Crystal, Case, Theory, Remark, Result
regular Si atom (as a self-trapping site) near the interface of amorphous HfO2 on amorphous SiO2, "4-coordinated site (all O) in amorphous SiO2, 2.2 Å away from interface 1", HSE06, one site in one model; one charge is only metastable; this method missed its lab check, transition level above valence band of amorphous HfO2 (0/-1) 5.77 eV; transition level below conduction band of amorphous HfO2 (0/-1) -0.22 eV; transition level above valence band of amorphous SiO2 (0/-1) 6.58 eV; transition level below conduction band of amorphous SiO2 (0/-1) 0.89 eV
amorphous In-Ga-Zn oxide (In:Ga:Zn = 1:4:1), "O atom (bonded to 3 Ga and 1 Zn; to 3 Ga without the defect; 3.04 Å from the defect) at interstitial H (charge -1; as H on metal; nearest metals Ga at 1.5 Å, Ga at 2.6 Å, Ga at 2.6 Å, In at 2.9 Å and Zn at 3.2 Å)", LAK on r²SCAN geometries, such values missed their lab check; a learned potential made the glass; usually not the lowest form at this charge; includes a lasting rearrangement of the glass, quadrupole coupling C_Q of ¹⁷O 4.26 MHz
free-standing rutile (P42/mnm) TiO2(110) slab with 6 cation layers, "(2×1) surface supercell, unpassivated, 2 Ga_Ti + 1 V_O per 38 Å², dopants in the top cation layer", r²SCAN+rVV10, this method missed its lab check, segregation energy from the film's middle (negative if favorable) -0.285 eV per Ga
cadmium telluride (CdTe), "point defect V_Te, total spin moment of 1 μB in the +1 charge state and 0 μB in the 0 charge state", HSE06, "one charge is never the lowest (negative U); one vibration describes it poorly; such barriers missed their lab check, and real ones can be far lower", classical capture barrier from the configuration-coordinate curves (electron capture at charge +1) 0.05 eV; Marcus capture barrier (electron capture at charge +1) 0.00 eV; classical capture barrier from the configuration-coordinate curves (hole capture at charge 0) 0.00 eV; Marcus capture barrier (hole capture at charge 0) 0.02 eV
the intermediate in the aqueous oxidation of the Si-Si bond of Si(SiH3)F2-SiH3 (a cluster model of silicon) by H2O2, "6 further explicit waters, etchant at 1 mol/L, multistep oxidation; at this point: adduct", ωB97M-V/SMD//B3LYP-D4, -, Si-Si Wiberg bond order (bond to the leaving group) 0.89; intrinsic atomic orbital charge on the central Si 1.18 e; intrinsic atomic orbital charge on the leaving Si 0.30 e; Si-O Wiberg bond order (new bond) 0.47
heavily doped GaSb (F-43m) with 3.12% substitution of Sb by Te ([Te] = 5.5×10²⁰ cm⁻³), "ordered neutral dopants, r2SCAN+rVV10 lattice parameters of the pristine host, spin-orbit coupling neglected", r²SCAN, not checked against measurements, theoretical band gap of the undoped host 0.506 eV
amorphous gallium zinc oxide with an atomic Ga:Zn ratio of 1:2, "O atom (bonded to 1 Ga and 2 Zn; 2.68 Å from the defect) at interstitial H (charge -1; as a hydroxyl; nearest metals Zn at 2.4 Å, Zn at 2.5 Å, Ga at 2.6 Å, Zn at 2.7 Å and Ga at 3.2 Å)", r²SCAN, "such values missed their lab check; a learned potential made the glass; the structure isn't a minimum in HSE06; metals trap two of the electrons, and in HSE06 such forms are almost never as stable as charge +1; includes a lasting rearrangement of the glass", quadrupole coupling C_Q of ¹⁷O 5.67 MHz; field-gradient asymmetry η 0.58
interstitial H in amorphous In-W oxide (In:W = 5:1), "charge -1, with H bonded to In at 1.80 Å, In at 2.09 Å, and 2.39 Å from the nearest O", r²SCAN, a learned potential made the glass; this method's wavenumbers just missed their lab check, highest harmonic wavenumber of H 1657 cm-1; Bader charge of H -0.46 e